Computed values

r2SCAN with the coupling to phonons run on Cl2S4Sc5 [P3m1, No. 156] finished: Sommerfeld coefficient γ in r2SCAN, with any correction for spin-orbit coupling = 28.05 mJ/(mol K²)
r2SCAN with the coupling to phonons run on CaTi2NbIn2 intermetallic [P4/mmm, No. 123], spin-orbit: if heavy finished: Sommerfeld coefficient γ in r2SCAN, with any correction for spin-orbit coupling = 16.66 mJ/(mol K²)